When Tl<sub>4</sub>CrI<sub>6</sub> (P4/mnc) is calculated with DFT-HSE06, the largest sphere-integrated Cr moment magnitude is 3.70 μB.